Calculated properties

r2SCAN+rVV10 shifted to the HSE06 gap predicts that K3PrDy2Te6 [C2/m] has a n(0) of 2.50, an ε_∞ of 6.26, an index of refraction n for 589 nm light of 2.81, a long-wavelength birefringence of 0.181, an optical birefringence at 589 nm of 0.331 and a threshold energy for direct absorption of 1 per micrometer of 2.76 eV.
r2SCAN shifted to the HSE06 gap predicts that KLiSnF4 [P21/m] has a n(0) of 1.60, an ε_∞ of 2.55, an index of refraction n for 589 nm light of 1.64, a long-wavelength birefringence of 0.103, an optical birefringence at 589 nm of 0.149 and an Abbe coefficient of 18.
r2SCAN shifted to the HSE06 gap gives FrLa3F10 [Fm-3m] a n(0) of 1.56, an ε_∞ of 2.43, an index of refraction n for 589 nm light of 1.57, an Abbe coefficient of 90, a threshold energy for direct absorption of 1 per micrometer of 9.02 eV and a calculated optical absorption onset relative to E_g of 0.11 eV.
r2SCAN shifted to the HSE06 gap gives BaZn(SeO3)2 [P21/c] a n(0) of 1.80, an ε_∞ of 3.25, an index of refraction n for 589 nm light of 1.83, a long-wavelength birefringence of 0.050, an optical birefringence at 589 nm of 0.054 and an Abbe coefficient of 38.
r2SCAN+rVV10 shifted to the HSE06 gap predicts that C9H8INO2S [P-1] has a n(0) of 1.84, an ε_∞ of 3.40, an index of refraction n for 589 nm light of 1.91, a long-wavelength birefringence of 0.454, an optical birefringence at 589 nm of 0.536 and an Abbe coefficient of 16.
r2SCAN+U shifted to the HSE06 gap gives Na2ZnMn2O6 [C2/m] a n(0) of 2.12, an ε_∞ of 4.49, an index of refraction n for 589 nm light of 2.21, a long-wavelength birefringence of 0.258, an optical birefringence at 589 nm of 0.305 and an Abbe coefficient of 16.
r2SCAN+rVV10 shifted to the HSE06 gap gives C13H12AgN3O3 [P-1] a n(0) of 1.80, an ε_∞ of 3.23, an index of refraction n for 589 nm light of 1.85, a long-wavelength birefringence of 0.387, an optical birefringence at 589 nm of 0.447 and an Abbe coefficient of 19.
r2SCAN+rVV10 shifted to the HSE06 gap predicts that C12H14AgF6N6Sb [C2/c] has a n(0) of 1.76, an ε_∞ of 3.10, an index of refraction n for 589 nm light of 1.82, a long-wavelength birefringence of 0.238, an optical birefringence at 589 nm of 0.299 and an Abbe coefficient of 13.
r2SCAN+U shifted to the HSE06 gap predicts that CoMn2TiO6 [R3] has a n(0) of 2.64, an ε_∞ of 6.95, an index of refraction n for 589 nm light of 3.15, a long-wavelength birefringence of 0.096, an optical birefringence at 589 nm of 0.124 and a threshold energy for direct absorption of 1 per micrometer of 1.84 eV.
r2SCAN shifted to the HSE06 gap gives Cs2Al2Sb2O7 [P-3m1] a n(0) of 1.77, an ε_∞ of 3.13, an index of refraction n for 589 nm light of 1.81, a long-wavelength birefringence of 0.058, an optical birefringence at 589 nm of 0.069 and an Abbe coefficient of 28.
r2SCAN shifted to the HSE06 gap + spin-orbit coupling predicts that hexagonal close-packed xenon has a n(0) of 1.56, an ε_∞ of 2.42, an index of refraction n for 589 nm light of 1.57, a long-wavelength birefringence of 0.000, an optical birefringence at 589 nm of 0.000 and an Abbe coefficient of 48. In experiments on Xe (solid, Fm-3m), the refractive index is 1.49 (40 K) and the electronic permittivity is 2.
r2SCAN+rVV10 shifted to the HSE06 gap predicts that CeSCl [Pbca] has a n(0) of 2.06, an ε_∞ of 4.23, an index of refraction n for 589 nm light of 2.12, a long-wavelength birefringence of 0.106, an optical birefringence at 589 nm of 0.130 and an Abbe coefficient of 20.
r2SCAN+U shifted to the HSE06 gap gives CoFeF4 [Pnc2] a n(0) of 1.55, an ε_∞ of 2.39, an index of refraction n for 589 nm light of 1.56, a long-wavelength birefringence of 0.024, an optical birefringence at 589 nm of 0.025 and an Abbe coefficient of 59.
r2SCAN shifted to the HSE06 gap predicts that RbK3(SO4)2 [P-3m1] has a n(0) of 1.51, an ε_∞ of 2.27, an index of refraction n for 589 nm light of 1.52, a long-wavelength birefringence of 0.011, an optical birefringence at 589 nm of 0.011 and an Abbe coefficient of 81.
r2SCAN shifted to the HSE06 gap gives gallium antimonate [Cmmm] a n(0) of 1.94, an ε_∞ of 3.76, an index of refraction n for 589 nm light of 1.97, a long-wavelength birefringence of 0.091, an optical birefringence at 589 nm of 0.087 and an Abbe coefficient of 36.
r2SCAN+rVV10 shifted to the HSE06 gap gives EuLu2Se4 [Pnma] a n(0) of 2.53, an ε_∞ of 6.40, an index of refraction n for 589 nm light of 2.57, a long-wavelength birefringence of 0.149, an optical birefringence at 589 nm of 0.160 and a threshold energy for direct absorption of 1 per micrometer of 1.74 eV.
r2SCAN+rVV10 shifted to the HSE06 gap predicts that Li2PtBr6 [P-31m] has a n(0) of 2.18, an ε_∞ of 4.75, an index of refraction n for 589 nm light of 2.35, a long-wavelength birefringence of 0.082, an optical birefringence at 589 nm of 0.126 and an Abbe coefficient of 7.0.
r2SCAN+rVV10 shifted to the HSE06 gap gives C14H24N6O12S2Zn [P-1] a n(0) of 1.78, an ε_∞ of 3.18, an index of refraction n for 589 nm light of 1.86, a long-wavelength birefringence of 0.407, an optical birefringence at 589 nm of 0.534 and an Abbe coefficient of 10.
r2SCAN+rVV10 shifted to the HSE06 gap predicts that Fr2Rb3H5 [C2/m] has a n(0) of 1.70, an ε_∞ of 2.89, an index of refraction n for 589 nm light of 1.76, a long-wavelength birefringence of 0.010, an optical birefringence at 589 nm of 0.012 and an Abbe coefficient of 15.
r2SCAN shifted to the HSE06 gap gives Cs3VO(CO3)(O2)2 [Cm] a n(0) of 1.69, an ε_∞ of 2.85, an index of refraction n for 589 nm light of 1.72, a long-wavelength birefringence of 0.029, an optical birefringence at 589 nm of 0.033 and an Abbe coefficient of 37.
r2SCAN+rVV10 shifted to the HSE06 gap gives Rb5Br4Cl [I4/mmm] a n(0) of 1.59, an ε_∞ of 2.53, an index of refraction n for 589 nm light of 1.61, a long-wavelength birefringence of 0.000, an optical birefringence at 589 nm of 0.000 and an Abbe coefficient of 40.
r2SCAN shifted to the HSE06 gap gives Fr2NaCrH6 [P-3m1] a n(0) of 1.69, an ε_∞ of 2.86, an index of refraction n for 589 nm light of 1.72, a long-wavelength birefringence of 0.011, an optical birefringence at 589 nm of 0.012 and an Abbe coefficient of 29.
r2SCAN shifted to the HSE06 gap gives Mg4SnSi [R-3m] a n(0) of 3.79, an ε_∞ of 14.4, an index of refraction n for 589 nm light of 5.27, a long-wavelength birefringence of 0.022, an optical birefringence at 589 nm of 0.183 and a threshold energy for direct absorption of 1 per micrometer of 1.53 eV.
r2SCAN shifted to the HSE06 gap + spin-orbit coupling predicts that LiBi2TaS6 [R3] has a n(0) of 3.33, an ε_∞ of 11.1, an index of refraction n for 589 nm light of 4.37, a long-wavelength birefringence of 0.308, an optical birefringence at 589 nm of 0.575 and a threshold energy for direct absorption of 1 per micrometer of 1.61 eV.